First-principles data

With r2SCAN, we obtain for Ge₂SiSn [I-42d, No. 122] (at 600 kelvin) a phonon thermal conductivity of 13 W m⁻¹ K⁻¹, an isotopically pure lattice thermal conductivity of 14 W m⁻¹ K⁻¹, a lattice thermal conductivity at a grain size of 100 nm of 5.6 W m⁻¹ K⁻¹, a lattice thermal diffusivity (D_lat) of 8.2 mm²/s, a C_V of 1.64 MJ/(m³ K) and a heat-capacity-weighted anharmonic phonon linewidth as a percentage of frequency of 0.67. With r²SCAN with spin–orbit coupling, we obtain for n-type conduction in B₆O₁₂SZn₄ [I-43m, No. 217] a thermoelectric power (TEP) at 300 K with doping of 1e+18 per cubic centimetre of -406 μV K⁻¹, a thermoelectric power (TEP) at 300 K with doping of 1e+19 per cubic centimetre of -215 μV K⁻¹ and a thermoelectric power (TEP) at 300 K with doping of 1e+20 per cubic centimetre of -70 μV K⁻¹. With r²SCAN+U, we obtain for MnO₄Sn [I-4m2, No. 119] a manganese phonon band centre of 299 1/cm, a tin phonon band centre of 219 1/cm and an oxygen phonon band centre of 449 1/cm. With r²SCAN with spin–orbit coupling, we obtain for p-type transport in Sb₂Se₂Te [R-3m, No. 166] (remark: The undoped crystal's own electrons and holes change the coefficient by 10 μV/K or more up to 10¹⁹ per cm³ at 600 K and up to 10¹⁹ at 900 K, and the second set's often at heavier doping and lower temperature too. Those values hang on the gap, and on giving electrons and holes the same relaxation time. r2SCAN usually makes a gap too narrow. HSE06 gives these bands a gap of 0.50 eV) a thermoelectric power (TEP) at 300 K with doping of 1e+18 per cubic centimetre of 450 μV K⁻¹, a thermoelectric power (TEP) at 300 K with doping of 1e+19 per cubic centimetre of 289 μV K⁻¹, a thermoelectric power (TEP) at 300 K with doping of 1e+20 per cubic centimetre of 172 μV K⁻¹ and a thermoelectric power (TEP) at 300 K with doping of 1e+21 per cubic centimetre of 40 μV K⁻¹.